Calculations on one oxygen atom incorporated substitutionally on the silicon sublattice of tetragonal MoSi₂ at 4.5 Å below the Mo/Si-terminated (110) surface with rev-vdW-DF2 (remark: this method missed its lab check on pure metals) yield a substitutional formation energy E_f (μ_O from gaseous H₂O minus H₂, μ_Si from bulk solid Si) of 3.53 eV.
With r2SCAN-D4//ωB97X-D3(BJ), we obtain for the gas-phase dissociation AsCl2(NEtMe) → AsCl(NEtMe) + Cl (remark: not checked against measurements) a bond dissociation energy at 0 K of 3.33 eV.